Calculated properties

We ran DFT-LDA on ScAs₃Se₆ (No. 160) and found that its electron effective mass m* is 0.16 m₀.
When Y2In2Se5S (Cm) is calculated with r2SCAN+D3(BJ), the electron effective mass m* is 0.19 m₀.
We ran GGA-PBEsol on calcium ferrate(VI) (No. 88) and found that its electron effective mass m* is 2.18 m₀.
When CsSeO4 (P-1) is calculated with OFR2 (remark: doubtful: it relaxed to a cell whose proportions differ from the given one's by over 8%), the electron effective mass m* is 1.54 m₀.
When PbSi₄C₅ (No. 44) is calculated with DFT-LDA (remark: doubtful), the electron effective mass m* is 0.30 m₀.
When cesium silver bromide (CsAgBr₂) (No. 166) is calculated with TM, the electron effective mass m* is 0.31 m₀.
We ran PBEsol+D3(BJ) on Cd4Pb2SSe5 (P3m1) and found that its electron effective mass m* is 0.19 m₀.
When ordered In₁.₅Al₀.₅O₃ (No. 146) is calculated with HSE12s+SOC, the electron effective mass m* is 0.27 m₀.